Simulation summary

pristine TiN(100), reaction RuCp2 → C10H9Ru* + H* (by C-H scission, on the surface's metal atoms; RuCp2 = bis(cyclopentadienyl)ruthenium) at a full inhibitor layer of trimethoxy(propyl)silane (bound by Si(nPr)(OMe)3 → SiC5H13O2* + CH3O*; 1.7 per nm²), less one molecule per cell,, 1.78 nm² of surface per supercell | r2SCAN+rVV10 (remark: not checked against measurements; from a constrained structure, not a true saddle) | transition-state energy (relative to the separated reactants): -0.20 eV | activation barrier (from the adsorbed state): 0.74 eV | shift of the transition-state energy by the inhibitor (inhibited less uninhibited surface, each at its best site): -0.94 eV
amorphous Al2O3 with 7.2 OH per nm², reaction O-H* + Ru(tmm)(CO)3 → O-Ru(CO)3(tmm·H)* (Ru(tmm)(CO)3 = tricarbonyl(trimethylenemethane)ruthenium) at a full inhibitor layer of acetic acid (bound by AcOH + OH* → C2H3O2* + H2O; 5.4 per nm²), 1.11 nm² cell | r2SCAN+rVV10 (remark: not checked against measurements; a surface atom is drawn up, over an unknown barrier; from a constrained structure, not a true saddle; one patch of a glass that a learned potential made; the reference layer relaxed to a lower form; the slab has a lower form) | transition-state energy (relative to the separated reactants): 3.43 eV | activation barrier (from the adsorbed state): 3.99 eV | shift of the transition-state energy by the inhibitor (inhibited less uninhibited surface, each at its best site): 2.96 eV